DFT results

Cd8Zn3HgS2Se10 (space group P1) by r2SCAN → heat of formation -0.7 eV atom⁻¹
K5BaSrSb3 (space group I-4m2) by LDA (remark: doubtful: it includes the strain energy of another functional's geometry) → heat of formation -0.6 eV atom⁻¹
RuZnB4 (space group Pmm2) by PBE → heat of formation 0.2 eV atom⁻¹
ZrTi4N5 (space group R-3m) by SevenNet-0 (machine-learned potential) → heat of formation -1.7 eV atom⁻¹
YSc3In4O12 (space group R3) by SevenNet-0 (machine-learned potential) → heat of formation -2.6 eV atom⁻¹
TaSnS4 (space group P2/m) by MACE-MPA-0 (machine-learned potential) (remark: doubtful: it includes the strain energy of another functional's geometry) → heat of formation -0.7 eV atom⁻¹
RbKBa6 (space group P-6m2) by RPBE → heat of formation 0.2 eV atom⁻¹
SbSBr (space group Pnma) by PBE+D3 (remark: doubtful: it includes the strain energy of another functional's geometry) → heat of formation -0.6 eV atom⁻¹